rhombohedral perovskite GaLaO₃, -1% strain applied along the [0001] axis
functional: DD-RSH-CAM
calculated lowest direct band-gap energy E_dir: 6.618 eV
experiment: unstrained GaLaO3 (orthorhombic perovskite, Pnma): band gap = 4.4 eV

monoclinic Ba₂O₉V₃ (space group #4), +2.25% strain applied along the [001] axis
functional: HSE06 hybrid DFT
net magnetization: 0.07 μ_B/atom

La2Ag3AuSi4 (space group C222), at 1.5 GPa
functional: HSE12
electronic DOS in a window of about ±0.2 eV centered on the Fermi energy: 0.182 states/eV per atom

rhombohedral AgInSn (space group #166), cell parameters taken from AgAuSn
functional: HSE06 hybrid DFT
electronic DOS in a window of about ±0.2 eV centered on the Fermi energy: 0.356 states/eV per atom